Calculated properties

a-InGaZnO (In:Ga:Zn = 2:1:3), Zn atom (bonded to 4 O; to 6 O without the defect; 2.44 Å from the defect) at interstitial H (charge +1; as a hydroxyl; nearest metals Zn at 2.4 Å, Zn at 2.4 Å, In at 2.7 Å, In at 2.8 Å and In at 2.8 Å)
functional: DFT-r2SCAN
remark: not checked against measurements; a learned potential made the glass; without the cell's charged background, about 0.2 eV higher per unit of positive charge; with the core hole its sign may differ
initial-state Zn 1s core-level binding energy shift relative to the Zn average in the defect-free film: -0.30 eV
Zn 1s binding energy shift in the initial-state approximation, relative to the same atom without the defect: 0.18 eV

gaseous ReBr3
functional: ωB97M(2)//PBE0-D3(BJ)
relative energy of the triplet spin state with respect to the quintet: 21.6 kJ mol⁻¹
energy of the broken-symmetry singlet relative to the quintet: 54.8 kJ/mol

a-InGaZnO$_{4}$ at a low density of 5.24 g/cm³, O atom (bonded to 1 In and 2 Ga at 1.79 to 2.26 Å), defect-free, quenched sample 3
functional: DFT-r2SCAN
remark: such values missed their lab check; a learned potential made the glass
¹⁷O C_Q: -5.41 MHz
η$_{Q}$: 0.78

decomposition of adsorbed MoO$_{2}$(HBr)NBr to adsorbed MoO$_{2}$NBr and HBr over the Mo/N-terminated (001) surface of β-Mo$_{2}$N
functional: RPBE//rev-vdW-DF2
remark: this method puts whole depositions too far uphill
reaction energy with each species adsorbed separately: -0.06 eV

freestanding (001)-oriented HfO$_{2}$ thin film 6 cation layers thick, cut from the ferroelectric orthorhombic Pca2_1 phase, polar axis c, 1×2 cell, with 2 × (OH⁻ added on the positive face and H⁺ added on the negative face), doped with 1 N for O and 1 F for O per 52 Å² cell, dopants in the middle layers
functional: LDA on r²SCAN+rVV10 geometries
remark: not checked against measurements; sensitive to the arrangement of H; its sign can depend on which middle layer the dopants took
change in vacuum-level discontinuity on dopant incorporation (surface with positive polarization charge minus surface with negative polarization charge): -0.24 eV

tetragonal BaTiO3 (P4mm), interstitial As
functional: r²SCAN with HSE06 band edges
remark: the perfect host is probably unstable at 0 K; a lower state may be missing
most positive thermodynamically stable charge state: 5 e
lower end of the stable charge-state range: -1 e

gaseous AlMe2(CH2Ph)⁺, doublet, cation of: (benzyl)dimethylaluminium
functional: ωB97X-D3(BJ)
zero-point vibrational energy: 5.171 eV

CHC(C)O(ads) → CCO(ads) + CH(ads) on Ir(211)
functional: RPBE//rev-vdW-DF2
remark: not checked against measurements
reaction energy with each species adsorbed separately: 0.00 eV

rocksalt titanium nitride (Fm$\bar{3}$m, cubic), vacancy-assisted diffusion of substitutional Pd on Ti sites, path: the lowest for long-range travel
functional: DFT-PBEsol
remark: a rival form or path lies close; not checked against measurements
migration volume ΔV$_{m}$ = ∂E$_{m}$/∂P: 5.1 Å3
rate of change of the diffusion barrier with equibiaxial tensile strain in the (001) plane, lowest value over orientations: -183 meV/%
dE_m/dε for in-plane biaxial strain, (001) plane (ε > 0 in tension, max. over orientations): -135 meV/%
smallest signed change in migration barrier per unit tensile strain over all orientations, uniaxial stress along [100]: -78 meV/%
max. dE_m/dε over orientations (uniaxial stress ∥ [100], tensile ε > 0): -39 meV/%

hydroxylated anatase TiO$_{2}$(001) (4.7 nm⁻² terminal OH) with 3.1 nm⁻² adsorbed HCl, removal of one surface atom as H2O(g), 1.28 nm² cell
functional: RPBE//r²SCAN+rVV10
remark: not checked against measurements; an upper bound
E$_{removal}$ (easiest site found, any ligands from the surface): 0.69 eV

gallium nitride (GaN) (P6$_{3}$mc, hexagonal), Ni interstitial at the a+c mixed threading dislocation core, Burgers vector 1/3⟨11-23⟩, line along [0001], glide plane (1-100), lowest core structure found, one defect per 10.4 Å of line
functional: DFT-r2SCAN
remark: not checked against measurements
ε(+2/+1) − E$_{VBM}$,bulk at the core: 0.64 eV
ε(+1/0) − E$_{VBM}$,bulk at the core: 1.31 eV
ε(0/-1) − E$_{VBM}$,bulk at the core: 1.93 eV
charge transition level ε(+2/+1) in the bulk, relative to the VBM: 0.76 eV
charge transition level ε(+1/0) in the bulk, relative to the VBM: 1.49 eV

wurtzite aluminum nitride (P6$_{3}$mc, hexagonal), Ge substitutional on Al (GeAl), charge 0, spin 1/2, about Cs symmetry, nucleus: Al with 4 N at 1.89 to 1.90 Å, 5.22 Å from the atom with the most spin, mean of 2 alike
functional: PBEsol on HSE06 geometries
remark: this charge is never the stable one; the isotropic part lacks core polarization
²⁷Al isotropic hyperfine coupling constant: 12.1 MHz
axial part b of the aluminum-27 hyperfine interaction (A∥ = A$_{iso}$ + 2b): 0.26 MHz

silicon dangling bond back-bonded to three silicon atoms near the interface of HfO$_{2}$ with Si(001), 0.7 Å into the Si from interface 2, the lower (001) face of Si against HfO2, total charge 0, reaction: Si• + H2O → Si-OH + H
functional: DFT-HSE06
remark: one path at one site in one model; the released atom ends up bonded, not free; an end point may not be fully relaxed; more than one step, with one saddle converged; the path dips below its end; not checked against measurements
E$_{TS}$ − E$_{FS}$: 0.65 eV

clean W(110), reaction WCl5 → WCl4* + Cl* at a full inhibitor layer of aniline (bound by aniline → C6H6N* + ½ H2; 2.0 per nm²), less one molecule per cell,, 1.48 nm² cell
functional: r²SCAN+rVV10
Bader net atomic charge of the reacting Cl at the saddle point: -0.62 e

lone Pd atom on substrate-free pristine single-layer graphene, where it lands, in a periodic sheet of 72 atoms
functional: r²SCAN+rVV10
work function on the side with the atom: 3.92 eV

gas-phase reaction AlMe2(OMe) → AlMe(OMe) + Me
functional: PBE0-D3(BJ)
R(Al-C_LG) in the reactant, LG = leaving group: 1.952 Å
total Mayer-Wiberg bond order to the leaving ligand: 0.81
relaxed force constant of the cleaved bond, before cleavage: 229 N/m
q$_{Bader}$(leaving ligand) in the reactant: -0.76 e
vertical electronic dissociation energy (unrelaxed fragments): 384 kJ mol⁻¹

a-InGaZnO (In:Ga:Zn = 1:1:2), In atom (with a share of the trapped electrons; neighbours O at 2.20, 2.24, 2.27 and 2.33 Å; nearest metal Zn at 2.77 Å; 1.72 Å from the defect) at an O vacancy (charge 0; the missing O was bonded to 2 In and 2 Zn; nearest metals Zn at 1.7 Å, In at 1.7 Å, In at 2.3 Å, Zn at 3.0 Å and Ga at 3.5 Å)
functional: r²SCAN ΔSCF
remark: not checked against measurements; a learned potential made the glass; the structure isn't a minimum in HSE06
In 3d chemical shift in binding energy, referenced to the average of all In sites in the defect-free film: -0.14 eV

(101)-oriented α-cristobalite SiO$_{2}$ with a single-silanol surface concentration of 4.9 × 10¹⁴ cm⁻², O atom (in C6H19HfInN3O2; bonded to Hf and In; accepting an H bond from O) of the adsorbed product of the step In-O-H* + Hf(NMe2)4 → In-O-Hf(NMe2)3* + HNMe2 (earlier: InMe3 binds at O-H and loses Me as CH4, then H2O replaces the grafted group's Me with OH, releasing CH4 (twice)), coverage 0.61 per nm²
functional: r²SCAN ΔSCF on r²SCAN+rVV10 geometries
remark: not checked against measurements; the product may have lower forms
O 1s core-level shift with respect to O bound to 2 H atoms in gaseous H$_{2}$O: -3.86 eV
initial-state O 1s chemical shift referenced to O bonded to 2 H atoms in the free H$_{2}$O molecule: 0.07 eV
electronic relaxation part of the oxygen 1s XPS shift, referenced to O attached to 2 H in H$_{2}$O vapour: -3.93 eV

gallium zinc oxide (amorphous, 1 Ga per 1 Zn), O atom (bonded to 3 Ga; 3.12 Å from the defect) at an O vacancy (charge 0; the missing O was bonded to 2 Ga and 1 Zn; nearest metals Zn at 1.6 Å, Ga at 1.6 Å, Ga at 2.7 Å, Zn at 3.7 Å and Ga at 3.7 Å)
functional: LAK on r²SCAN geometries
remark: such values missed their lab check; a learned potential made the glass; the sign means little, as η is near 1
¹⁷O C_Q: -6.09 MHz

a-InGaZnO (In:Ga:Zn = 2:1:2), Ga atom (neighbours O at 1.86, 1.89 and 1.90 Å; H at 1.60 Å; nearest metal Ga at 2.99 Å; 1.6 Å from the defect) at interstitial H (charge -1; as H on metal; nearest metals Ga at 1.6 Å, Ga at 2.1 Å, Zn at 2.9 Å, Ga at 3.2 Å and Ga at 3.2 Å)
functional: HSE06 on r²SCAN geometries
remark: such values missed their lab check; a learned potential made the glass; usually not the lowest form at this charge
⁷¹Ga quadrupolar coupling constant C_Q: -10.6 MHz
η$_{Q}$: 0.53

an O vacancy in amorphous In2O3, 180-atom sample no. 2, Fermi level at the conduction band minimum, against ½O2
functional: DFT-r2SCAN
remark: a learned potential made the glass; not checked against measurements; corrected for the glass's own relaxation
E$_{form}$,min + E$_{mig}$ (long-range), charge +2: 2.06 eV

transition structure for gas-phase silyl-group transfer between WO$_{2}$Cl$_{2}$ and Si$_{2}$H$_{6}$ to form WO$_{2}$(SiH$_{3}$)Cl and SiH$_{3}$Cl, singlet path
functional: ωB97X-D3(BJ)
forming Si–Cl bond length: 2.50 Å
Mayer bond order of the incipient Si···Cl bond: 0.50

copper (Cu) (Fm$\bar{3}$m, cubic), substrate-free layer, 0.83 nm thick, parallel to the (111) plane, 4 atomic layers, 300 K, current along [10-1]
functional: DFT-r2SCAN
remark: not checked against measurements
ballistic Landauer conductance per width: 13.2 G₀/nm
conductance per unit cross-section in the ballistic limit: 1.23 ×10¹⁵ S/m²
ballistic conductance per unit area relative to bulk: 1.05
conductivity normalised by its bulk value at the same constant τ: 0.982

a regular Al-O bond near the interface of Al2O3 on GaN(0001), 1.6 Å into the amorphous Al2O3 from interface 1, the Ga face, (0001), of GaN against Al2O3, total charge 0, reaction: among the atoms of Al-O + H2, a step that breaks Ga-O, O-Al and H-H and forms Ga-H and O-H
functional: DFT-HSE06
remark: one path at one site in one model; a more direct path may be much lower; not checked against measurements
ΔE‡ (forward): 0.83 eV
E$_{TS}$ − E$_{FS}$: 0.44 eV